First-principles data

| crystal | space group | case | theory | remark | net spin moment [μB/atom] |
|---|---|---|---|---|---|
| tetragonal CoLa₂Ru₃Zn₄ | P4̄m2, #115 | - | PBEsol | doubtful | 0.07 |
| trigonal Cu₅NiRh₄ | P3m1, #156 | -1% biaxial strain in the (0001) plane | HISS | - | 0.48 |
| MnCuZn6 | P4/mmm | +2% biaxial strain in the (001) plane | PBEsol | - | 0.38 |
| ZrCo7 | P-6m2 | - | r2SCAN | - | 1.22 |